Computed values

HSE06-D3(BJ)//r2SCAN+rVV10 run on α-AlF3(01-12) at its fivefold site, reaction Al(dmae)2* + F* → Al vacancy + AlF(dmae)2(g) (dmae = 2-dimethylaminoethoxide) at a top Al atom (originally bonded to 5 F), 1.92 nm² cell (remark: not checked against measurements; a state may be metastable) finished: desorption energy of the etch product = 5.42 eV
HSE06 ΔSCF on r2SCAN+rVV10 geometries run on ZnO(10-10) (wurtzite, clean surface), In atom (in C2H6In; bonded to 2 C, and to 2 O of the surface) of the adsorbed product of the step InMe3 → InMe2* + Me*, surface coverage 0.75 nm⁻² (remark: not checked against measurements; the product may have lower forms) finished: core-level In 3d5/2 binding-energy shift (relative to In bonded to 3 C in gaseous InMe3) = -0.53 eV
harmonic transition-state theory on RPBE//rev-vdW-DF2 run on the reaction HfI4* → HfI3* + I* on Si-terminated HfSi(210) (axes b < c < a) finished: log10 of the forward rate constant in s⁻¹ (200 °C) = 9.9, log10 of the forward rate constant in s⁻¹ (300 °C) = 10.3, log10 of the forward rate constant in s⁻¹ (400 °C) = 10.6, log10 of the backward rate constant in s⁻¹ (300 °C, per site at unit coverages) = 8.8, log10 of the reaction probability per collision from the gas (300 °C) = 0.0
HSE06-D3(BJ)//r2SCAN+rVV10 run on adsorbate-free β-Ga2O3(010), reaction Ga(SCH3)* + CH3SH(g) → Ga(SCH3)2* + H* (on O) at a top Ga atom (originally bonded to 3 O), surface unit cell of 1.37 nm² (remark: not checked against measurements; a state may be metastable; the surface is metastable, as it has a lower form) finished: reaction energy of the ligand's uptake = -2.85 eV
LAK on r2SCAN geometries run on amorphous In-Zn oxide (In:Zn = 5:1), In atom (bonded to 5 O; 2.92 Å from the defect) at an O vacancy holding two H (charge 0; as two H on metals; the missing O was bonded to 3 In; nearest metals In at 1.8 Å, In at 2.2 Å, In at 2.3 Å, In at 3.1 Å and In at 3.3 Å) (remark: such values missed their lab check, which had only other elements; a learned potential made the glass; includes a lasting rearrangement of the glass) finished: quadrupole coupling C_Q of ¹¹⁵In = -250 MHz
r²SCAN run on cubic ZrC (Fm-3m, #225), under uniaxial tension along [110], all other stress components relaxed (remark: past the first instability in r2SCAN) finished: shortest Zr-C distance (among the unstrained crystal's neighbours, at the highest stress) = 2.23 Å, longest Zr-C distance (among the unstrained crystal's neighbours, at the highest stress) = 2.70 Å
RPBE//rev-vdW-DF2 run on hydrogen adatom on CH3C-precovered iridium (111) (5.0 × 10¹⁴ CH3C per cm²), 1.61 nm² surface supercell (remark: the same calculation in rev-vdW-DF2 missed its lab check on clean surfaces) finished: formation energy (against H2(g)) = -0.27 eV
r²SCAN run on amorphous mixed oxide of indium, gallium and zinc in the atomic proportions 2:1:3, O atom (bonded to 1 Ga and 3 Zn; 3.15 Å from the defect) at an O vacancy (charge 0; the missing O was bonded to 3 In and 1 Zn; nearest metals Zn at 1.9 Å, In at 1.9 Å, In at 2.1 Å, In at 2.3 Å and Ga at 3.3 Å) (remark: such values missed their lab check; a learned potential made the glass) finished: quadrupole coupling C_Q of ¹⁷O = 2.13 MHz, field-gradient asymmetry η = 0.63
harmonic transition-state theory on rev-vdW-DF2 run on the reaction SiH2SiH2* → 2 SiH2* on Si-terminated ZrSi2(021) (axes c < a < b) (remark: this method missed its lab check on barriers; a much lower path may exist) finished: log10 of the forward rate constant in s⁻¹ (200 °C) = -3.4, log10 of the forward rate constant in s⁻¹ (300 °C) = -0.5, log10 of the forward rate constant in s⁻¹ (400 °C) = 1.5, log10 of the backward rate constant in s⁻¹ (300 °C, per site at unit coverages) = 1.8
rev-vdW-DF2 run on 1,3-cyclohexadiene on Mo(110) at a precoverage of 1.8×10¹⁴ CH2CHCHCH2 cm⁻², 1.12 nm² cell, chd: 1,3-cyclohexadiene (remark: this method missed its lab check on clean surfaces; the layer has a lower arrangement that the search missed) finished: adsorption energy (negative if bound) = -2.40 eV, change in adsorption energy from the clean surface (positive if weaker) = 0.27 eV
rev-vdW-DF2//r2SCAN+rVV10 run on clean Si(001)-2×1, reaction SiH2Cl2(g) → SiHCl2* + H* (dissociative adsorption) at neighbouring atoms of two dimers in one row (bare Si and bare Si), 2.36 nm² cell (remark: not checked against measurements) finished: adsorption energy before reaction (negative if bound) = -0.49 eV
harmonic transition-state theory on rev-vdW-DF2 run on reaction Ni(tmeda)(C2H5)Cl* → Ni(tmeda)(C2H4)Cl* + H* on Al-terminated NiAl(100), tmeda: tetramethylethylenediamine (remark: this method missed its lab check on barriers; a bond is so stretched that an adsorbate may be little more than its pieces; a pose with a barely broken bond is lower; the path may rise further; only an estimate, as no saddle converged) finished: log10 of the forward rate constant in s⁻¹ (200 °C) = 11.9, log10 of the forward rate constant in s⁻¹ (300 °C) = 12.2, log10 of the forward rate constant in s⁻¹ (400 °C) = 12.4
PBEsol on rescaled r2SCAN geometries run on cubic AlMo3 (Pm-3n, #223), free-standing wire, 0.81 nm across and running along [110],, wire stoichiometry Al6Mo18, 24 atoms in the 1D unit cell, temperature 300 K, axial current flow (remark: not checked against measurements; functionals differ widely on its moments; its moments gain little, and may vanish with more k-points) finished: ballistic conductance = 1.96 G₀, ballistic conductance per cross-sectional area = 0.296 ×10¹⁵ S/m², ratio to the bulk's ballistic conductance per area = 0.611, ratio to the bulk's conductivity (at the same constant relaxation time) = 0.135
HSE run on wurtzite AlN, Ca–Zn defect pair (Ca_{Al}–Zn_{Al}), charge +1, spin 3/2, about Cs symmetry, nucleus: Al with 4 N at 1.86 to 1.90 Å, 1.9 Å from the atom with the most spin, mean of 2 alike, the higher in isotropic coupling's size of 2 such (remark: a state with opposed spins is lower; the ground state is unsure; the isotropic part lacks core polarization) finished: principal ²⁷Al hyperfine value (smallest in size) = -8.74 MHz, principal ²⁷Al hyperfine value (middle in size) = -9.56 MHz, principal ²⁷Al hyperfine value (largest in size) = -9.75 MHz
RPBE//rev-vdW-DF2 run on adsorbed HI on tetragonal MoSi2(112) (Si termination, 6.5 I/nm² preadsorbed), 1.24 nm² surface supercell (remark: the same calculation in rev-vdW-DF2 missed its lab check on clean surfaces; the surface itself rearranges; an adsorbed state may be short-lived; the layer has a lower arrangement that the search missed) finished: change in adsorption energy from the clean surface (positive if weaker) = 0.01 eV
r2SCAN+rVV10 run on near-interface Hf-O bond (regular, non-defective) in the HfO2/InAs(001) stack with the In-terminated substrate, 3.2 Å into the amorphous HfO2 from interface 1, the upper cation-terminated (001) face of InAs against HfO2, total charge 0, reaction: among the atoms of Hf-O + H2, a step that breaks In-O, In-O, O-Hf, O-Hf, Hf-O and H-H and forms In-O, In-H, O-Hf, O-H, O-Hf, Hf-O and Hf-O (remark: one path at one site in one model; a more direct path may be much lower; not checked against measurements) finished: energy of the transition state relative to the neutral site alone and H2 in the gas = 1.04 eV